When Al on Si's site next to C on Si's site in beta-Si3N4 (P63/m) (net spin 0 μB at charge -1 and 1 μB at charge -2) is calculated with HSE06 (remark: the pair isn't bound at some charges; such barriers missed their lab check, and real ones can be far lower), the classical barrier for electron capture at charge state -1 (configuration-coordinate diagram) is 0.20 eV. We ran HISS on an O substitutional on C in 3C-silicon carbide (μ<sub>tot</sub>(q = +2) = 0 μB, μ<sub>tot</sub>(q = +1) = 1 μB) and found that its ΔQ (+2/+1) is 0.21 amu^½ Å and its maximum atomic displacement between charge states +2 and +1 is 0.01 Å. When an O atom (bonded to 3 In and 1 Ga; 3.00 Å from the defect) at an O vacancy holding two H (charge +2; as one H on metal and a hydroxyl; the missing O was bonded to 2 In and 2 Ga; nearest metals Ga at 1.8 Å, In at 2.4 Å, Ga at 2.4 Å, In at 2.4 Å and Ga at 3.4 Å) in amorphous In-Ga oxide (In:Ga = 3:1) is calculated with r²SCAN (remark: such values missed their lab check; a learned potential made the glass), the nuclear quadrupole coupling constant C_Q of ¹⁷O is -3.40 MHz and the electric-field-gradient (EFG) asymmetry η is 0.69. We ran HSE06 on r2SCAN geometries on an In atom (bonded to 6 O; to 5 O without the defect; 2.80 Å from the defect) at interstitial H (charge -1; as a hydroxyl; nearest metals Ga at 2.5 Å, In at 2.6 Å, In at 2.7 Å, Zn at 2.8 Å and In at 2.8 Å) in amorphous In-Ga-Zn-O (In:Ga:Zn = 3:1:1) (remark: such values missed their lab check, which had only other elements; a learned potential made the glass; it may ionize in a larger cell; metals trap two of the electrons, and in HSE06 such forms are almost never as stable as charge +1; the sign means little, as η is near 1) and found that its C_Q(¹¹⁵In) is -225 MHz. We ran r²SCAN on an In atom (bonded to 5 O; 3.76 Å from the defect) at an O vacancy holding one H (charge -1; as H on metal; the missing O was bonded to 4 In; nearest metals In at 1.9 Å, In at 2.0 Å, In at 2.3 Å, In at 2.9 Å and Zn at 3.7 Å) in a-InZnO (In:Zn = 5:1) (remark: not checked against measurements; a learned potential made the glass; it may ionize in a larger cell; metals trap two of the electrons, and in HSE06 such forms are almost never as stable as charge +1; without the cell's charged background, about 0.2 eV higher per unit of positive charge; with the core hole its sign may differ) and found that its In 1s binding energy shift in the initial-state approximation, relative to the In mean in the pristine film is -0.05 eV and its initial-state In 1s core-level shift (CLS) from the same atom's binding energy in the pristine structure is -0.42 eV. We ran r2SCAN+rVV10 on a Mo atom (in Cl2MoO2; bonded to 2 O and 2 Cl, and to 2 F of the surface) of reacted MoO2Cl2 (turned into Cl2FMoO2 (with F from the slab, on F and Ti)) on fluorinated anatase TiO<sub>2</sub> (101) with 5.2 terminal F per nm² plus 5.2 bridging F per nm² (0.86 nm⁻² coverage) (remark: other products may be lower) and found that its height above the topmost non-hydrogen atom of the adsorbate-free surface is 1.0 Å. We ran PBEsol on Hf randomly substituted for Ru in ruthenium (P6<sub>3</sub>/mmc, #194) (12.0 for every 100 atomic sites of the perfect crystal) and found that its theoretical density is 13.1 g/cm^3 and its volume dilatation referred to a perfect lattice of as many sites (uncertain by no less than 0.5 percentage points) is 5.8 %. When a single Cu adatom on a monolayer of Cu adopting the in-plane lattice of Pt(111) is calculated with r2SCAN+rVV10 (remark: not checked against measurements; the program warned about an electronic state; the added element's arrangement is assumed), the hopping diffusion barrier E<sub>hop</sub> along the lowest-barrier direction is 0.053 eV and the barrier for replacement of a surface-layer atom by the adatom (exchange process) is 0.232 eV. When conversion of surface-bound Mo(N(CH<sub>3</sub>)<sub>2</sub>)4 into Mo(CH<sub>3</sub>NCH<sub>2</sub>)(N(CH<sub>3</sub>)<sub>2</sub>)3* and an adsorbed H atom on a (321) molybdenum surface with a coadsorbed CO layer of 6.6 per nm² (lateral cell area: 1.67 nm²) is calculated with harmonic transition-state theory on r2SCAN+rVV10//rev-vdW-DF2 (remark: the same calculation in rev-vdW-DF2 missed its lab check on clean surfaces' barriers; may be too fast, as any rise to the separated fragments isn't counted), the log10 of the reactive uptake coefficient at 300 °C, excluding site blocking by the layer is 0.0. When a free film of body-centred tetragonal (P42/mnm) ZnO (bare, from bulk and surface energies alone) is calculated with r2SCAN+rVV10 (remark: this method missed its lab check; rough under about 2 nm), the thickness below which it is more stable than the wurtzite (P63mc) phase (at that phase's density) is 1.4 nm. We ran PBEsol on the (3 3 -2) face of molybdenum disilicide (C11b, vicinal (110) surface, unreconstructed, edge termination with the third lowest PBEsol energy at intermediate chemical potentials midway between the pure elements, Si-poor by 1 atom per period relative to crystal and terraces, least-coordinated atom Mo with 5 nearest neighbours) (remark: not checked against measurements) and found that its work function φ is 3.9 eV. We ran harmonic transition-state theory on rev-vdW-DF2 on SiCl<sub>4</sub>* scission to SiCl<sub>3</sub>* + Cl* on Si-terminated TaSi<sub>2</sub> (10-12) precovered by 7.9 Cl nm⁻² (lateral cell area: 1.53 nm²) (remark: this method missed its lab check on clean surfaces' barriers; the layer has a lower arrangement that the search missed; the barrier may be too high, as the path starts above the reactants' lowest state; the surface itself rearranges; counts from the reactant's rearranged layer; the top may be too high, as its layer is in a higher form than the reactant's; may include a further rebuilding of the surface; DFT didn't follow the whole path; may be too fast, as any rise to the separated fragments isn't counted) and found that its log10 of the reactive uptake coefficient at 300 °C, excluding site blocking by the layer is -20.0.